Within PET-OMAD-S (machine-learned potential), a two-dimensional structure of ordered Hf0.8Zr0.2Se2 (+4.8% biaxial strain in its plane) is found to have an energy relative to the unstrained structure of 37.51 meV atom⁻¹ and an average in-plane stress (tensile positive) of 2.919 N/m.

Within PET-OMat-S+D3(BJ) (machine-learned potential), Zn3InGaO6 in R3m (+1.2% uniaxial strain along [1-100]) is found to have an energy relative to the unstrained structure of 0.731 meV atom⁻¹ and a σ_uniaxial (tensile > 0) of 1.651 GPa.

Within MACE-MPA-0+D3(BJ) (machine-learned potential), ordered Si1.5Ge1.5N4 in Pm (+2.25% biaxial strain in the (010) plane) is found to have an energy relative to the unstrained structure of 16.20 meV atom⁻¹ and an average in-plane stress (σxx + σyy)/2 (tensile > 0) of 9.701 GPa.

HfSn2GeO8 in Pmmm (-1.6% biaxial strain in the (100) plane) was studied in r²SCAN, where its energy relative to the unstrained structure equals 7.352 meV atom⁻¹ and its average in-plane stress (σxx + σyy)/2 (tensile > 0) equals -6.212 GPa.

SnGe2SiO8 in Pmmm (+1.5% biaxial strain in the (001) plane, other dimensions held) was studied in GGA-PBE, where its energy relative to the unstrained structure equals 8.296 meV atom⁻¹ and its average in-plane stress (σxx + σyy)/2 (tensile > 0) equals 8.933 GPa.

Within GGA-PBE, SnPtS4 in P2/m (-2% biaxial strain in the (100) plane) (remark: doubtful: it includes the strain energy of another functional's geometry) is found to have an energy relative to the unstrained structure of 17.18 meV atom⁻¹.

Within MACE-MPA-0 (machine-learned potential), ZrRuGe2Si2 in C2 (-3% uniaxial strain along [010], other dimensions held) is found to have an energy relative to the unstrained structure of 8.505 meV atom⁻¹ and a σ_uniaxial (tensile > 0) of -6.130 GPa.

Within GGA-PBEsol, Ba2ZrSnO6 in P4/mmm (+3% biaxial strain in the (100) plane, other dimensions held) is found to have an energy relative to the unstrained structure of 27.37 meV atom⁻¹ and an average in-plane stress (σxx + σyy)/2 (tensile > 0) of 9.655 GPa.

Within SevenNet-l3i5 (machine-learned potential), Pt6CoNiSi8 in Cm (+3% biaxial strain in the (001) plane) is found to have an energy relative to the unstrained structure of 15.48 meV atom⁻¹ and an average in-plane stress (σxx + σyy)/2 (tensile > 0) of 5.524 GPa.

θ-Al2O3 in C2/m (+4.5% uniaxial strain along [010]) was studied in rigid-ion Morse (force field), where its energy relative to the unstrained structure equals 15.51 meV atom⁻¹ and its σ_uniaxial (tensile > 0) equals 11.90 GPa.

Zn2BiNbN4 in Pm (+0.75% biaxial strain in the (010) plane) was studied in GGA-PBEsol, where its energy relative to the unstrained structure equals 0.918 meV atom⁻¹ and its average in-plane stress (σxx + σyy)/2 (tensile > 0) equals 1.694 GPa.

4H-carborundum (+0.5% biaxial strain in the (0001) plane) was studied in PET-OMat-S (machine-learned potential), where its energy relative to the unstrained structure equals 0.938 meV atom⁻¹ and its average in-plane stress (σxx + σyy)/2 (tensile > 0) equals 2.835 GPa.

carbon (C) in R-3m (-1% biaxial strain in the (0001) plane) was studied in LDA, where its energy relative to the unstrained structure equals 7.323 meV atom⁻¹ and its average in-plane stress (σxx + σyy)/2 (tensile > 0) equals -13.32 GPa.

Within GGA-PBEsol, rutile (titanium(IV) oxide) (-1% uniaxial strain along [001]) is found to have an energy relative to the unstrained structure of 1.293 meV atom⁻¹ and a σ_uniaxial (tensile > 0) of -3.945 GPa.

L12 TaCo3 in Pm-3m (-1.5% biaxial strain in the (110) plane) was studied in CHGNet 0.3.0 (machine-learned potential), where its energy relative to the unstrained structure equals 5.206 meV atom⁻¹ and its average in-plane stress (σxx + σyy)/2 (tensile > 0) equals -4.496 GPa.

Within PET-OMAD-S (machine-learned potential), Nb4AlC3 MAX phase (-2.25% biaxial strain in the (11-20) plane) is found to have an energy relative to the unstrained structure of 15.78 meV atom⁻¹ and an average in-plane stress (σxx + σyy)/2 (tensile > 0) of -9.024 GPa.

Within PET-OMat-S (machine-learned potential), Mn3Co3AsP2 in P-62m (+2.25% shear strain between [1-100] and [11-20]) is found to have an energy relative to the unstrained structure of 1.545 meV atom⁻¹ and a shear stress of 1.838 GPa.

Within optB88-vdW, 1T-HfS2 in P-3m1 (+3% biaxial strain in the (0001) plane, other dimensions held) is found to have an energy relative to the unstrained structure of 20.74 meV atom⁻¹ and an average in-plane stress (σxx + σyy)/2 (tensile > 0) of 4.664 GPa.

Within PET-OMat-S (machine-learned potential), cubic KSF in Fm-3m (+0.8% uniaxial strain along [001]) is found to have an energy relative to the unstrained structure of 0.069 meV atom⁻¹ and a σ_uniaxial (tensile > 0) of 0.175 GPa.

Within CHGNet 0.3.0+D3(BJ) (machine-learned potential), wurtzite aluminium nitride (+1.6% biaxial strain in the (10-10) plane, other dimensions held) is found to have an energy relative to the unstrained structure of 6.923 meV atom⁻¹ and an average in-plane stress (σxx + σyy)/2 (tensile > 0) of 6.891 GPa.

barium fluorogermanate (BaGeF6) in R-3m (+0.8% biaxial strain in the (0001) plane) was studied in WC, where its energy relative to the unstrained structure equals 0.598 meV atom⁻¹ and its average in-plane stress (σxx + σyy)/2 (tensile > 0) equals 0.775 GPa.

Within RPBE, ZnO in F-43m (+2% biaxial strain in the (111) plane, other dimensions held) is found to have an energy relative to the unstrained structure of 8.154 meV atom⁻¹ and an average in-plane stress (σxx + σyy)/2 (tensile > 0) of 5.068 GPa.

Within GGA-PBE, a sheet of GaSbBr6 (+6% biaxial strain in its plane) is found to have an energy relative to the unstrained structure of 26.59 meV atom⁻¹ and an average in-plane stress (tensile positive) of 1.314 N/m.

A two-dimensional structure of TiSn2S3Se3 (+1% uniaxial strain along a shortest lattice vector, other dimensions held) was studied in WC, where its energy relative to the unstrained structure equals 0.500 meV atom⁻¹ and its 2D uniaxial stress σ (positive in tension) equals 0.597 N/m.